First-principles data

Ba2InSbO6 (#123) by PBEsol => volume 14.4 Å³/atom